Calculated properties

monoclinic ordered BaGe$_{1.5}$Si$_{0.5}$O$_{5}$ (P2$_{1}$, no. 4) | derived from a search for surface states (r2SCAN) (remark: may differ on a face or cut of like energy) | fraction of the bulk semilocal band gap retained at the surface 100 %